Calculated properties

When the band of the O-C stretch of CH3 bonded to O (one mode per cell) at the reacting site after the step O-HfCl3* + MeOH → O-HfCl2(OMe)* + HCl (earlier: HfCl4 binds at O-H and loses Cl as HCl) on hydroxylated α-cristobalite SiO<sub>2</sub>(101) (single silanols, 4.9 OH/nm²) (1.6 nm² supercell) is calculated with DFT-PBEsol (remark: not checked against measurements; the product may have lower forms), the I<sub>IR</sub> per cell (E ⊥ surface) is 11 km/mol.